Simulation summary

With DD-PBE0 on HSE06 geometries, we obtain for N on Si's site in zinc-blende SiGe [F-43m] (an ordered alloy, charge 0, spin 1/2, about Td symmetry, nucleus: Ge with 1 N at 2.13 Å and 3 Si at 2.44 Å, with the most spin, mean of 4 alike) (remark: the isotropic part lacks core polarization) a ⁷³Ge Fermi contact hyperfine interaction of -35.3 MHz and a b(⁷³Ge) (hyperfine tensor with A∥ = a + 2b) of -3.33 MHz.

Calculations on a N_O center in argutite (GeO2) (charge +2, spin 1/2, about C1 symmetry, nucleus: Ge with 6 O at 1.81 to 1.98 Å, 2.72 Å from the atom with the most spin) with r²SCAN on HSE06 geometries (remark: this charge is never the stable one; the isotropic part lacks core polarization) yield a ⁷³Ge Fermi contact hyperfine interaction of -14.1 MHz and a b(⁷³Ge) (hyperfine tensor with A∥ = a + 2b) of -1.03 MHz.

With PBEsol on HSE06 geometries, we obtain for a v_Ge center in diamond-cubic Ge [Fd-3m, cubic] (at the measured lattice, charge -1, spin 1/2, about Cs symmetry, nucleus: Ge with 3 Ge at 2.51 to 2.53 Å, 3.35 Å from the atom with the most spin) (remark: probably depends on the cell's size; sensitive to the k-mesh; rough, as it's sensitive to the k-mesh; the isotropic part lacks core polarization) a ⁷³Ge Fermi contact hyperfine interaction of -5.01 MHz and a b(⁷³Ge) (hyperfine tensor with A∥ = a + 2b) of -0.03 MHz.